First-principles data

A neutral Ir vacancy in Zr4IrPt (P4/mcc) (24-atom cell, from the pure elements) was studied in r²SCAN+SOC (remark: doubtful: it includes the strain energy of another functional's geometry), where its defect formation enthalpy ΔH$_f$ equals 3.57 eV.
A neutral Co vacancy in Ca3CoMnO6 (R-3c) (44-atom cell, from the pure elements) was studied in PBEsol, where its defect formation enthalpy ΔH$_f$ equals 0.63 eV.
A neutral Ag$_{\mathrm{i}}$ center in ZrPdSi (Pnma) (24-atom cell, from the pure elements) was studied in LDA (remark: doubtful: it includes the strain energy of another functional's geometry), where its defect formation enthalpy ΔH$_f$ equals 4.99 eV.
Within BEEF-vdW, a neutral V$_{\mathrm{Ag}}$ center in AuAgBiSe$_3$ (P2$_1$/m) (24-atom cell, from the pure elements) (remark: doubtful: it includes the strain energy of another functional's geometry) is found to have a defect formation enthalpy ΔH$_f$ of 0.03 eV.
A neutral Zn interstitial in HgZn5Te6 (P3m1) (36-atom cell, from the pure elements) was studied in PBEsol (remark: doubtful: a label or description may not fit the structure that was computed), where its defect formation enthalpy ΔH$_f$ equals 0.99 eV.
Within MACE-MPA-0+D3(BJ) (machine-learned potential), a neutral O vacancy (site 2 of 4) in La2TaNbO8 (C2) (24-atom cell, from the pure elements) is found to have a defect formation enthalpy ΔH$_f$ of 6.07 eV.
A neutral V$_{\mathrm{In}}$ center (site 1 of 2) in YIn$_3$Te$_4$ (R-3m) (32-atom cell, from the pure elements) was studied in r2SCAN, where its defect formation enthalpy ΔH$_f$ equals 0.80 eV.
Within SevenNet-l3i5 (machine-learned potential), a neutral Ga$_{\mathrm{Mg}}$ center in Sr$_3$Mg$_2$Au$_4$Ga$_2$ (P-3m1) (33-atom cell, from the pure elements) is found to have a defect formation enthalpy ΔH$_f$ of 0.20 eV.
Within r2SCAN, a neutral Te vacancy (4-fold site) in CsLaCdTe3 (Cmcm) (36-atom cell, from the pure elements) is found to have a defect formation enthalpy ΔH$_f$ of 2.89 eV.
A neutral V$_{\mathrm{Ag}}$ center in Mg$_6$RhAg (I4/mmm) (72-atom cell, from the pure elements) was studied in TM (remark: doubtful: it includes the strain energy of another functional's geometry), where its defect formation enthalpy ΔH$_f$ equals 0.52 eV.
A neutral La vacancy in MgLaPtGe2 (I-4m2) (25-atom cell, from the pure elements) was studied in SevenNet-0 (machine-learned potential), where its defect formation enthalpy ΔH$_f$ equals 3.42 eV.
A neutral Y$_{\mathrm{In}}$ center in YNi$_4$In (F-43m) (24-atom cell, from the pure elements) was studied in r2SCAN, where its defect formation enthalpy ΔH$_f$ equals -0.08 eV.
A neutral V$_{\mathrm{Zn}}$ center (site 4 of 4) in Mg$_4$Zn$_4$S$_7$Se (Pm) (32-atom cell, from the pure elements) was studied in PBEsol (remark: doubtful), where its defect formation enthalpy ΔH$_f$ equals 4.13 eV.
Within PBEsol, a neutral Al$_{\mathrm{P}}$ center (site 3 of 4) in In$_5$AlP$_6$ (Pmm2) (24-atom cell, from the pure elements) (remark: doubtful) is found to have a defect formation enthalpy ΔH$_f$ of 2.62 eV.
Within r2SCAN, a neutral V$_{\mathrm{I}}$ center (site 2 of 2) in KNa$_2$ScI$_6$ (R3) (30-atom cell, from the pure elements) is found to have a defect formation enthalpy ΔH$_f$ of 2.97 eV.
Within HSE06, a neutral Li$_{\mathrm{i}}$ center in Zr$_3$Ge$_3$N$_8$ (Imm2) (28-atom cell, from the pure elements) (remark: doubtful: it includes the strain energy of another functional's geometry) is found to have a defect formation enthalpy ΔH$_f$ of -0.45 eV.
A neutral Vac$_{\mathrm{Al}}$ center in V$_6$MoAl (Pm-3) (32-atom cell, from the pure elements) was studied in PBEsol, where its defect formation enthalpy ΔH$_f$ equals 4.19 eV.
Within BLYP, a neutral V$_{\mathrm{Mg}}$ center in MgGa$_2$ (Fd-3m) (48-atom cell, Ga-rich) (remark: doubtful: it includes the strain energy of another functional's geometry) is found to have a defect formation enthalpy ΔH$_f$ of 0.16 eV.
A neutral Mn-on-Rh antisite in Ca2MnRh3 (R-3m) (36-atom cell, from the pure elements) was studied in HSE06 (remark: doubtful: it includes the strain energy of another functional's geometry), where its defect formation enthalpy ΔH$_f$ equals 0.93 eV.
A neutral Pd interstitial in BaPt4Pd8 (C2/m) (26-atom cell, from the pure elements) was studied in r2SCAN, where its defect formation enthalpy ΔH$_f$ equals 1.47 eV.
Within r2SCAN, a neutral Cu$_{\mathrm{Ti}}$ center in Heusler TiCu$_2$In (Fm-3m) (32-atom cell, from the pure elements) is found to have a defect formation enthalpy ΔH$_f$ of 1.06 eV.
Within TM, a neutral V$_{\mathrm{W}}$ center (site 3 of 3) in TaW$_5$Mo$_2$ (Pbam) (32-atom cell, from the pure elements) (remark: doubtful: it includes the strain energy of another functional's geometry) is found to have a defect formation enthalpy ΔH$_f$ of 4.15 eV.
Within r²SCAN+D3(BJ), a neutral V$_{\mathrm{Se}}$ center (site 3 of 3) in HfSeTe (Cm) (27-atom cell, from the pure elements) is found to have a defect formation enthalpy ΔH$_f$ of 4.10 eV.
A neutral Zn$_{\mathrm{Sn}}$ center in Cu$_2$ZnSnO$_4$ (C2/m) (32-atom cell, from the pure elements) was studied in LDA (remark: doubtful: it includes the strain energy of another functional's geometry), where its defect formation enthalpy ΔH$_f$ equals 1.63 eV.